Computed values

crystal  symmetry  system  functional  remark  result
H-terminated Si(110) (apart from the reaction site)  -  band of the antisymmetric deformation of SiH3 bonded to Si (2 modes per cell) at the reacting site after the step SiH3CH3(g) → SiH3* + CH3* (at two bonded surface atoms (bare Si and bare Si)), 1.3 nm² per periodic cell  PBEsol  the product may have lower forms  harmonic band position averaged over modes with intensities as weights 883 1/cm
HCOOH* → COOH* + H* on Mo(321) precovered with 9.0 CO/nm²  -  slab cell with a surface area of 1.11 nm²  harmonic transition-state theory on r2SCAN+rVV10//rev-vdW-DF2  the same calculation in rev-vdW-DF2 missed its lab check on clean surfaces' barriers; the layer rearranges into a higher form than its reference, and a lower one may exist; the layer has a lower arrangement that the search missed; the search may have missed a lower arrangement of the layer  log10 of the reverse rate coefficient in s⁻¹ per surface site at 300 °C, for unit coverages of the reacting species 5.1
Ga vacancy (V_Ga) near the heterojunction of pseudomorphic Al0.5Ga0.5N with GaN(0001)  -  4.2 Å into the GaN from interface 2 (N-face (000-1) GaN against Al0.5Ga0.5N), site bonded to 4 N  TASK  one site in one model; the same calculation in HSE06 missed its lab check  U_eff = E(q+1) + E(q−1) − 2E(q) at q = -1 0.45 eV; U_eff = E(q+1) + E(q−1) − 2E(q) at q = -2 0.44 eV
interfacial Si dangling bond (C₃ back-bonds) at nitrided SiO2 on polar 4H-SiC  -  0.7 Å into the 4H-SiC from interface 1, the Si face, (0001), of 4H-SiC against nitrided SiO2, total charge 0, reaction: Si-H + HCl → Si-Cl + H2  r2SCAN+rVV10  one path at one site in one model; the products have a lower arrangement; not checked against measurements  activation energy for the reverse reaction, E_a,r 1.18 eV; ΔE = E_final − E_initial -0.10 eV
O vacancy near the interface of orthorhombic Hf0.5Zr0.5O2(100) on amorphous Al2O3  -  5.1 Å deep in the a-Al2O3 layer measured from interface 2, bonded to 3 Al  HSE06  one site in one model  net spin magnetic moment in charge state +2 0.00 μ_B; shortest Al–Al internuclear distance across the vacancy with defect charge q = +2 3.31 Å
a shorted capacitor of polar (Pca21) Hf0.5Zr0.5O2 (001) between Ti-ended TiN(111) electrodes  -  8 cation planes thick, ordered alloy, rock-salt TiN strained to fit the film, abrupt single-domain model, polarization counted from cubic fluorite, polarized from bottom to top, with one added O atom between cation planes 4 and 5 from the bottom, one per 79 Å², neutral cell  RPBE on r2SCAN+rVV10 geometries  not checked against measurements; the added atom left the layer that it was put in; the film became distorted at an interface  ΔE_f(added O), O2 reference at 0 K, uncorrected -3.90 eV
reaction CuI* + Al* → AlI* + Cu* on Al/Cu-terminated η2-CuAl(001) (axes b < c < a)  -  -  harmonic transition-state theory on optB88-vdW//rev-vdW-DF2  the same calculation in rev-vdW-DF2 missed its lab check on barriers  log10 of the site-normalized forward rate constant in s⁻¹ at unit coverages, 200 °C 6.0; log10 of the site-normalized forward rate constant in s⁻¹ at unit coverages, 300 °C 7.1; log10 of the site-normalized forward rate constant in s⁻¹ at unit coverages, 400 °C 7.9; log10 of the reverse rate coefficient in s⁻¹ per surface site at 300 °C, for unit coverages of the reacting species 10.6
the aqueous cleavage of the Si-O bond of SiF3-OSiH3 (a cluster model of SiO2) by acid hydrolysis with H3O⁺  -  1 further explicit water, etchant at 1 mol/L, associative path  DLPNO-CCSD(T)/CBS//B3LYP-D4 plus ωB97M-V/SMD solvation  this method missed its lab check; in ωB97M-V/SMD it lies below a neighboring minimum, so is no barrier from that side; with so few waters the separated reactants lie too high, so the etchant seems too reactive  free energy of the third transition state (Si-O bond breaking) with respect to the isolated reactants at 25 °C 80.7 kJ mol⁻¹
reaction HI* → H* + I* on Ru(0001) precovered with 2.5 acac per nm²  -  1.59 nm² cell, acac: acetylacetonate  r2SCAN+rVV10//rev-vdW-DF2  the same calculation in rev-vdW-DF2 missed its lab check on clean surfaces' barriers; the layer rearranges into a higher form than its reference, and a lower one may exist; a lower path, on which other bonds change too, may exist; the clean surface's value is doubtful; the saddle is mainly another motion than the bond's breaking; it binds differently on the clean surface; the clean surface's cell may differ in width  transition-state energy relative to that on the clean surface, both referenced to the gas phase 0.75 eV
monoclinic zirconia  -  defect pair of a Mg-on-Zr substitution and a Mg-on-Zr substitution, most stable configuration of each charge state  HSE06  the pair may not be bound; not checked against measurements  relaxation volume in charge state -4 with the Fermi level at the valence band maximum 2.8 Å^3; relaxation volume ΔV_rel of the -4 charge state, Fermi energy at the conduction band edge 5.1 Å^3; ∂E^f/∂ε_biax, (001) plane, tensile ε > 0, q = -4, E_F = VBM -178 meV/%; formation energy strain slope, uniaxial tension ∥ [100], q = -4, E_F − E_VBM = 0 -157 meV/%
C-type yttrium oxide  -  Y monovacancy, Y site type: 6 × O at mean 2.28 Å, spin polarization 0 μB at q = -1 and 1 μB at q = -2, metastable minimum used for q = -2  HSE06  one charge is never the lowest (negative U); a lower electronic state was found; one vibration describes it poorly; such values missed their lab check  Huang–Rhys S of the final charge state -1 after a vertical transition at the geometry of charge state -2 24; effective phonon frequency ħΩ for charge state -1 in the -1/-2 configuration coordinate diagram 111 meV; effective phonon frequency ħΩ for charge state -2 in the -1/-2 configuration coordinate diagram 40 meV
beta-Si3N4 (0001) surface bearing 6.0 NH2 and 6.0 NH per nm²  -  etch step (*N)2SiF2 + HF(g) + NH3(g) → (*N)SiF3 + *NH + NH3(g) (HF breaking the Si-N back bond, with NH3 as the proton's relay; once the site has reacted with 1 HF; the site also has a dative bond to *NH2), 1.50 nm² slab cell  HSE06-D3(BJ)//r2SCAN+rVV10  r2SCAN+rVV10 missed its lab check on barriers  barrier height measured from the adsorbed state 1.58 eV; saddle-point energy relative to the separated reactants 0.23 eV; reverse barrier from the adsorbed products 1.13 eV
cobalt disilicide  Fm-3m  Ca-on-Si substitution  r²SCAN  -  partial charge on calcium from Bader analysis 1.14 e; atomic magnetic moment of calcium 0 μ_B; relaxation volume ΔV_rel 14.5 Å^3; d_min(Ca-Co) 2.46 Å; d_min(Ca-Si) 2.79 Å
silicon-rich hydrogenated amorphous silicon nitride (SiN:H) with 13% H (modelled as Si52N56H16)  -  reaction Si-H + NH3 → Si-NH2 + H2 of one molecule with one Si-H bond, at one 1.48 Å bond picked as typical, with the attacked Si bonded to H at 1.48, N at 1.75, N at 1.77 and Si at 2.41 Å, and the leaving H to 1 Si  PBE0-D3(BJ) on r2SCAN+rVV10 geometries  barely checked against measurements; the glass is a bond-switching model; probably about 0.2 eV too low, to judge by coupled cluster on molecules  energy of the activated complex relative to the free gas and the bare glass 1.40 eV
pentatitanium trisilicide  P63/mcm  Be impurity, Δμ_i ≤ 0 and vacancy E_f ≥ 0 as the only bounds on the rich limits, no limits from other compounds  PBEsol on r2SCAN geometries  not checked against measurements  equilibrium activation energy for diffusion by the interstitial mechanism, relative to its most stable site (Ti-rich limit) 2.18 eV; equilibrium activation energy for diffusion by the interstitial mechanism, relative to its most stable site (Si-rich limit) 1.69 eV
elementary step Al(C2H5)3* ⟶ Al(C2H5)2* + C2H5* on Al3Ti(110) (Al termination) precovered with 5.0 C2H5/nm²  -  slab cell with a surface area of 1.4 nm²  r2SCAN+rVV10//rev-vdW-DF2  the same calculation in rev-vdW-DF2 missed its lab check on clean surfaces' barriers; the layer rearranges into a higher form than its reference, and a lower one may exist; further bonds break past the saddle  TS energy vs. gas-phase reactant 0.31 eV
tetragonal P42/nmc HfO2 with Sr and Ta substituting 3.12% and 6.25% of the cations, respectively  -  fully relaxed Hf29Ta2SrO64 supercell, one special quasi-random structure  r2SCAN+rVV10  this method missed its lab check; the tetragonal cell is distorted, and is tetragonal only on average  mean static relative permittivity at constant strain 28.5; lowest eigenvalue of the clamped static dielectric tensor 23.3; intermediate principal static dielectric constant at constant strain 29.8; highest principal static k value at fixed strain 32.5
GaN(10-10) with all Ga on-top sites singly occupied by NH2 and all N on-top sites by H  -  band of the wag of NH2 bonded to Ga (mixed with the Ga-N stretch of NH2 bonded to Ga; the lower in wavenumber of 2 such; one mode per cell) at the reacting site after the step N-H* + HfCl4 → N-HfCl3* + HCl, 1.0 nm² per periodic cell  r2SCAN+rVV10  the product may have lower forms; less sure, as it couples to atoms that were held  harmonic frequency 572 1/cm; harmonic vibrational frequency upon H-to-D isotopic substitution 438 1/cm
wurtzite AlN  P63mc  Mo on Al's site, charge -1, spin 2, about C1 symmetry, nucleus: N with 3 Al at 1.86 Å and 1 Mo at 2.12 Å, 2.12 Å from the atom with the most spin  HSE06  -  smallest-magnitude principal value of the ¹⁴N hyperfine tensor -0.86 MHz; intermediate-magnitude principal value of the ¹⁴N hyperfine tensor -0.94 MHz; largest-magnitude principal value of the ¹⁴N hyperfine tensor -3.21 MHz; core-polarization correction to the ¹⁴N Fermi-contact hyperfine coupling -0.48 MHz
monoclinic hafnium oxide  P21/c  defect pair of a Ca-on-Hf substitution and a W-on-Hf substitution, charge +1, spin 1/2, about C1 symmetry, nucleus: O with 2 Hf at 2.09 to 2.22 Å and 1 Ca at 2.27 Å, with the most spin  r2SCAN on HSE06 geometries  this charge is never the stable one; in a test radical the isotropic part was over 25% off the all-electron value  ¹⁷O Fermi contact term -85.6 MHz; anisotropic part b of the ¹⁷O hyperfine interaction (A∥ = a_iso + 2b) -111 MHz
titanium nitride  Fm-3m  interstitial P, minimum-energy configuration, P_N plus kicked-out N, P coordination 6 Ti + 2 N, off-lattice host N, P2(g) as the P reservoir  RPBE on rescaled r2SCAN geometries  not checked against measurements; the small cell strains the interstitial, raising its energy  solution energy E_sol excluding zero-point energy 7.11 eV; E_sol incl. r2SCAN ZPE 7.18 eV
hexagonal lanthanum oxide  P-3m1  defect pair of a Sr-on-La substitution and a Zr-on-La substitution, charge 0, atom: O with 1 Zr at 2.07 Å, 2 La at 2.38 Å and 1 Sr at 2.45 Å, 2.1 Å from the defect  r2SCAN ΔSCF  such values missed their lab check  O 1s BE shift referenced to the same crystallographic site in the pristine host 0.31 eV; O 1s core-level binding energy shift relative to the average over O sites in the perfect crystal 0.44 eV; initial-state term of ΔE_B(O 1s) (defective minus perfect crystal, same site) 0.18 eV; final-state term of the O 1s CLS (referenced to the equivalent site in the defect-free bulk) 0.13 eV
RuCp2 adsorbed on bare diamond(100), with symmetric dimers (2×1)  -  non-dissociative adsorption, θ = 0.99 nm⁻²  r2SCAN+rVV10  partly dissociated, with a bond stretched by over 18%; at best metastable, as a reacted form is lower in r2SCAN+rVV10  adsorbate charge state from Bader charge analysis (net charge, electron gain negative) 0.49 e; vacuum energy level shift on adsorption -1.50 eV
SiH3CH3 adsorbed on Si-terminated C54-TiSi2(111) precovered with 1.7 C6H6 per nm²  -  1.82 nm² cell  rev-vdW-DF2  this method missed its lab check on clean surfaces; an adsorbed state may be short-lived  adsorbate binding energy (negative = attractive) -0.48 eV
anatase TiO2 co-doped with 1 Y and 1 V on Ti sites per 16 formula units  -  most favorable arrangement found, P1 symmetry, no external stress, a ≤ b in the ideal anatase frame  LDA  the same calculation in PBEsol on the r2SCAN+rVV10 structure missed its lab check  a-axis high-frequency permittivity ε_∞ 6.50; b-axis optical permittivity 6.70; optical-frequency dielectric constant for E ∥ c 6.11
2H-molybdenum ditelluride  P63/mmc  Rh-on-Mo substitution  DD-RSH-CAM  this charge state isn't settled  d_min(Rh–Te), q = +2 2.61 Å; off-center distance of the Rh dopant, charge state +2 0.24 Å
initially bare cubic TaN(100), then modified (N replaced by 3 F: 2.6 per nm²)  -  recoil ejection of F from the surface, one trajectory with 6.487 eV imparted along the outward normal to the topmost atom, F, held to the surface by 1 F-Ta bond, 0.77 nm² surface cell at 0 K  r2SCAN molecular dynamics  the fragment may still share charge with the slab where its flight was stopped  peak magnitude of the restoring force acting on the F recoil 3.71 eV/Å; upward displacement of the F atom at maximum force 0.53 Å; polar angle of the outgoing velocity as the F comes free 5 deg; tangential kinetic energy of the fluorine atom as it breaks free of the surface 0.01 eV; total kinetic energy of the slab atoms at the moment the F comes clear 0.08 eV; maximum displacement magnitude among slab atoms when the F recoil has just cleared the surface 0.27 Å
ordered Hf0.5Zr0.5O2  Pc  Fe-on-Hf substitution, net spin moment: 4 μB for charge +2, 5 μB for charge +1, metastable defect configuration for charge +2  HSE06  the same atoms are lower as another defect; may be a broken-symmetry spin state; the spin is unsure  ΔQ in the one-dimensional configuration coordinate diagram (+2/+1) 3.15 amu^½ Å; largest single-atom relaxation between charge states +2 and +1 0.16 Å
amorphous indium gallium zinc oxide with an atomic ratio of In:Ga:Zn = 1:3:6  -  O atom (neighbours Zn at 1.89 Å (which has 3 O), Zn at 1.99 Å (5 O), Zn at 2.00 Å (4 O), In at 2.23 Å (5 O)), defect-free, melt-quenched sample 5, broadened by 1 eV, energy scale aligned to the experimental peak of ZnO  r2SCAN with half a core hole  such values missed their lab check; a learned potential made the glass  E_onset (O K-edge, σ = 0.25 Mb) 531.66 eV; center of mass of the O K-edge XAS spectrum between 528 and 548 eV 538.72 eV; E_peak (O K-edge XAS, peak 1 of 3) 533.2 eV; O K-edge XAS peak position (peak 2 of 3) 535.5 eV; O K-edge XAS peak energy E_peak (3rd of 3) 538.4 eV
ordered Ga0.875Al0.125As  F-43m  interstitial Mo, atomically ordered alloy, each species in equilibrium with its pure elemental phase  rev-vdW-DF2 with HSE06 band edges  a lower state may be missing; not checked against measurements  defect formation enthalpy with the Fermi energy at midgap 3.51 eV; stable charge state q at midgap E_F 0.00 e
Al2O3/Al0.25Ga0.75N(0001) interface  -  Al atom (bonded to 3 N at 1.87 to 1.93 Å; 1.9 Å from the defect's centre; 3.5 Å into the Al0.25Ga0.75N from the interface at the Ga face (0001) of Al0.25Ga0.75N) at an N vacancy (charge 0; spin moment 1 μB; 4.0 Å into the Al0.25Ga0.75N from the interface at the Ga face (0001) of Al0.25Ga0.75N) in a stack  PBEsol ΔSCF on HSE06 geometries  atoms' shifts narrowly missed their lab check; one small model of the interface; the glass has partly ordered; the frozen core made Al's shifts 12% off in test molecules  initial-state component of the Al 2p binding-energy shift, referenced to the average peak position inside the pristine Al0.25Ga0.75N 0.71 eV
a-Ga2O3  -  O atom (bonded to 3 Ga at 1.82 to 2.15 Å), melt-quench model no. 7, without defects  LAK on r2SCAN geometries  such values missed their lab check; a learned potential made the glass  C_Q(¹⁷O) 5.52 MHz